Computed values

MoSi2 (C11b), (112)[1-10] symmetric tilt GB, Mn on Mo site, solute at the Mo site with the most free volume, 1 atom per 0.82 nm² by DFT-r2SCAN (remark: not checked against measurements) -> E_seg relative to a substitutional site in bulk MoSi2 (negative if bound) 0.07 eV